Calculated properties

r2SCAN run on L11 PtCu (R-3m), at 3 GPa finished: DOS within ~0.2 eV of EF = 0.387 states/eV per atom, average Fermi velocity = 8.059 10⁵ m/s
PET-OMat-S (machine-learned potential) run on Ga2AlAsSb2 (I-4m2), -3% uniaxial strain along [110] finished: volume per atom = 22 Å³ per atom